Calculated properties

GGA-PBEsol predicts that orthorhombic ZnCu2I2Cl2 (space group Cmm2, #35) has a volume of 25 Å^3/atom.
MS-PBEl gives In4P3Sb (space group Pmm2) a volume of 28 Å^3/atom.